Ti2Se3 (space group R-3m), -1% uniaxial strain along [11-20] / BEEF-vdW / electronic density of states near the Fermi level (within about 0.2 eV): 1.079 states/eV per atom / strain energy per atom: 0.735 meV atom⁻¹ / uniaxial stress σ (positive in tension): -0.806 GPa